compound	symmetry	method	result
Mg5Pd	P-62m	r²SCAN	ρλ product along the least favorable axis 11.0 ×10⁻¹⁶ Ω m²
Na8ZrP4	Fd-3m	r²SCAN	splitting of the top two valence bands 0.00 eV
Y3AsSe6	Cmc2_1	r2SCAN+rVV10	average QTAIM charge of Y 1.96 e; average QTAIM charge of As 0.63 e; average QTAIM charge of Se -1.09 e
C10H4I2O3	P-1	r2SCAN+rVV10 shifted to the HSE06 gap	n∞ 2.00; high-frequency relative permittivity 3.99; real refractive index (589 nm) 2.10; optical birefringence (λ → ∞) 0.495; birefringence (λ = 589 nm) 0.574; Vd 11
perovskite NaSbO3	Pnma	r²SCAN	splitting of the top two valence bands 0.00 eV
LaMg8Al4	I4/mmm	r²SCAN	plasma energy 4.75 eV; RMS Fermi velocity 6.76 ×10⁵ m/s; product of resistivity and mean free path 15.8 ×10⁻¹⁶ Ω m²; plasma frequency along the direction where it is lowest 3.90 eV; maximum plasma energy ħω_p 6.10 eV; ρλ product along the best axis 10.3 ×10⁻¹⁶ Ω m²
barium palladium gallium germanide Ba2Pd3Ga4Ge	P-4m2	r²SCAN	ρ 7.29 g/cm3
Ag-Zn compound Ag5Zn	R-3c	r²SCAN	DOS at the Fermi level 0.26 per eV per atom